## rocksalt CdTe in Fm-3m, no. 225, (001) in-plane biaxial strain of -0.5%
LDA results
remark: doubtful
DOS at the Fermi level: 0.506 states/eV per atom

## tetragonal BaFe$_2$As$_2$ in I4/mmm, no. 139, (001) in-plane biaxial strain of +3%
PBEsol results
a-axis length: 4.026 Å
unit-cell edge length c: 11.86 Å
crystallographic density D$_x$: 6.892 g/cc
average nearest-neighbor distance: 2.524 Å
shortest As nearest-neighbour distance: 2.309 Å
maximum first-shell As–neighbour separation r$_{max}$: 2.309 Å
measured: unstrained BaFe2As2 (I4/mmm): a = 3.963 Å